DFT results

## solid Gd(bipy)(hfac)3, molecular crystal, P-1, Z = 4 per primitive cell, hypothetical packing taken from the Tb analogue, ordered model of a disordered structure
rev-vdW-DF2 results
mean r(Gd–O): 2.368 Å
mean r(Gd–N): 2.529 Å
nearest F–H distance between neighboring molecules: 2.38 Å
nearest F–C distance between neighboring molecules: 3.01 Å
nearest N–C distance between neighboring molecules: 3.25 Å
nearest Gd–F distance between neighboring molecules: 4.25 Å